DFT results

| formula | space group | system | method | ionization potential [eV] |
|---|---|---|---|---|
| InGeS3 | C2/m | (20-1) surface, ending in S over InS, from the bulk band edges | HSE06 hybrid DFT | 5.97 |